[v2-sregTM] Au1 Hf2 Pt1, slab cut parallel to the (001) plane, about 13 Å thick (on the ordered crystal's own axes): WF = 3.3 eV
[PBEsol] (110) Ca1 Sn1 Zn1 surface in F-43m, no. 216, 11.7 Å film: WF = 3.7 eV
[mBEEF] Cu1 Ge2 Sr1 Zn1, slab cut parallel to the (100) plane, about 9 Å thick (on the ordered crystal's own axes): WF = 4.0 eV
[r2SCAN] (111) Mg2 O1 Sc6 surface in Fm-3m, no. 225, 15.6 Å film: WF = 3.9 eV
[PBEsol] TiW in Cmme, (010) surface, 4.5 Å film: WF = 4.7 eV
[HSE12s] Tl1 Tm1, slab cut parallel to the (110) plane, about 11 Å thick, with Hg for the outermost Tl (remark: doubtful): WF = 3.6 eV
[HISS] P1 Se2 Y3, slab cut parallel to the (10-10) plane, about 14 Å thick ({211} on the underlying cubic axes), with Sc for the outermost Y: WF = 3.7 eV
[r2SCAN] C1 Nb1 Ti2, slab cut parallel to the (100) plane, about 10 Å thick (on the ordered crystal's own axes), with Cr for the outermost Ti (remark: doubtful): WF = 4.2 eV
[LDA] (010) Co1 Cu5 Ti6 surface in Cmm2, no. 35, 19.4 Å film: WF = 4.4 eV
[optB86b-vdW] (10-11) V4 W1 surface in R-3m, no. 166, 10.6 Å film: WF = 3.9 eV
[PBEsol] CaPd2InGa in P4/nmm, (100) surface, 6.5 Å film: WF = 3.9 eV
[r2SCAN] CoPt2Ni2 in R3m, (11-20) surface, 9.2 Å film: WF = 4.7 eV
[HSE06] (100) Nb1 Ru3 surface in I4/mmm, no. 139, 7.7 Å film: WF = 4.3 eV
[PBEsol+U] (001) Ge1 Ho1 Ti1 surface in P4/nmm, no. 129, 7.6 Å film: WF = 2.8 eV
[r2SCAN] Sc2Pd3Al in P-3m1, (10-10) surface, 11.7 Å film: WF = 3.8 eV
[HSE06] Zr10Ga6N in P-31m, (11-20) surface, 8.1 Å film: WF = 4.3 eV